The etch step (*O)2SiF2 + CH3F(g) → (*O)SiF3 + *OCH3 (CH3F breaking the Si-O back bond; once the site has reacted with 1 HF) on (101) face of low cristobalite (SiO$_2$) bearing 4.9 F atoms per nm² (1.63 nm² slab model) was studied in transition-state theory on HSE06-D3(BJ)//r²SCAN+rVV10 with a CCSD(T) cluster correction (remark: r2SCAN+rVV10 missed its lab check on barriers), where its log10 reaction rate (s⁻¹ per free site, from gas, 1 Torr, 25 °C) equals -43.1, its log10 reaction rate (s⁻¹ per free site, from gas, 1 Torr, 250 °C) equals -23.8, its log10 reaction rate (s⁻¹ per free site, from gas, 1 Torr, 600 °C) equals -13.3, its log base 10 of the per-second reaction rate constant of the adsorbed species at 25 °C equals -37.0 and its log base 10 of the per-second reaction rate constant of the adsorbed species at 250 °C equals -16.4. The reaction SiH3CH3(g) → SiH3* + CH3* (dissociative adsorption) at two neighbouring top atoms (bare Si and bare Si) on otherwise H-covered Si(111) (1.15 nm² cell) was studied in transition-state theory on HSE06-D3(BJ)//r²SCAN+rVV10 (remark: r2SCAN+rVV10 missed its lab check on barriers), where its base-10 logarithm of the per-site rate (s⁻¹, per free site) of barrier crossing from the gas at 1 Torr and 400 °C equals -2.3, its base-10 logarithm of the per-site rate (s⁻¹, per free site) of barrier crossing from the gas at 1 Torr and 600 °C equals -1.3, its base-10 logarithm of the per-site rate (s⁻¹, per free site) of barrier crossing from the gas at 1 Torr and 800 °C equals -0.6, its base-10 logarithm of the per-site rate (s⁻¹, per free site) of barrier crossing from the gas at 1 Torr and 1000 °C equals -0.1, its log10[k(400 °C)/s⁻¹], starting from the adsorbed state equals 5.0 and its log10[k(600 °C)/s⁻¹], starting from the adsorbed state equals 6.5. Within transition-state theory on rev-vdW-DF2//r²SCAN+rVV10, the reaction Si2H6(g) → SiH3* + SiH3* (dissociative adsorption) at the two atoms of one dimer (bare Ge and bare Ge) on otherwise H-saturated Si(001)(2×1) (lateral cell area of 2.36 nm²) (remark: r2SCAN+rVV10 missed its lab check on barriers) is found to have a base-10 logarithm of the per-site rate (s⁻¹, per free site) of barrier crossing from the gas at 1 Torr and 400 °C of -2.1, a base-10 logarithm of the per-site rate (s⁻¹, per free site) of barrier crossing from the gas at 1 Torr and 600 °C of -1.1, a base-10 logarithm of the per-site rate (s⁻¹, per free site) of barrier crossing from the gas at 1 Torr and 800 °C of -0.5, a base-10 logarithm of the per-site rate (s⁻¹, per free site) of barrier crossing from the gas at 1 Torr and 1000 °C of 0.0, a log10[k(400 °C)/s⁻¹], starting from the adsorbed state of 5.9 and a log10[k(600 °C)/s⁻¹], starting from the adsorbed state of 7.3. The reaction SiH2Cl2(g) + H* → SiHCl2* + H2(g) (exchange with a surface group; the two bonds swap partners) at a surface Ge atom on Ge(001)-2x1:H (lateral cell area of 2.56 nm²) was studied in transition-state theory on rev-vdW-DF2//r²SCAN+rVV10 (remark: not checked against measurements; a lower path may exist), where its base-10 logarithm of the per-site rate (s⁻¹, per free site) of barrier crossing from the gas at 1 Torr and 300 °C equals -14.2, its base-10 logarithm of the per-site rate (s⁻¹, per free site) of barrier crossing from the gas at 1 Torr and 400 °C equals -11.7, its base-10 logarithm of the per-site rate (s⁻¹, per free site) of barrier crossing from the gas at 1 Torr and 500 °C equals -9.9, its log10[k(300 °C)/s⁻¹], starting from the adsorbed state equals -5.1, its log10[k(400 °C)/s⁻¹], starting from the adsorbed state equals -2.5 and its log10[k(500 °C)/s⁻¹], starting from the adsorbed state equals -0.6.